Simulation summary

crystal & space group & case & theory & QTAIM atomic charge of Si in the ground state [e] & Bader charge difference Δq of Si (defective minus pristine crystal) [e] \\
\hline
quartz (SiO2) & P3221, #154 & As substituting for Si adjacent to the O self-interstitial, charge +1, atom: Si with 4 O at 1.60 to 1.69 Å, 3.1 Å from the defect & r2SCAN & 3.23 & 0.00 \\